Calculated properties

formula & system & theory & remark & result \\
\hline
bare (110) face of Mo & one impact of a neutral 25 eV He atom, impact along the surface normal, target point offset 0.1 Å from the highest Mo, lateral distances 0.10 Å to top Mo and 1.47 Å to subsurface Mo (2.1 Å deep), substrate temperature 0 K & r²SCAN molecular dynamics & one trajectory, not a mean & end-of-run kinetic energy of the non-escaping atoms at t = 100 fs 1.22 eV; ΔE_pot(t_end = 100 fs) 2.35 eV; final energy loss to the surrounding solid through damping after 100 fs 0.02 eV \\
two-dimensional WSe₂ monolayer & one impact of a neutral 5 eV H atom, incident along the normal, aimed at a point 0.1 Å from the highest W atom, on a line that passes 1.84 Å from Se at the top and 1.87 Å from Se at the top, slab at 0 K & r²SCAN molecular dynamics & the error in the total energy is over a tenth of the energy lost; one trajectory, not a mean & end-of-run kinetic energy of the non-escaping atoms at t = 88 fs 0.09 eV; ΔE_pot(t_end = 88 fs) 0.06 eV; final energy loss to the surrounding solid through damping after 88 fs 0.00 eV \\
rearranged form of bare β-Si3N4(0001) & one impact of a neutral 25 eV Cl atom, incident along the normal, aimed at a point 0.1 Å from the highest Si atom, on a line that passes 0.10 Å from Si 0.6 Å below the top and 1.66 Å from N at the top, slab at 0 K & r²SCAN molecular dynamics & one trajectory, not a mean & end-of-run kinetic energy of the non-escaping atoms at t = 304 fs 5.78 eV; ΔE_pot(t_end = 304 fs) 5.25 eV; final energy loss to the surrounding solid through damping after 304 fs 13.91 eV \\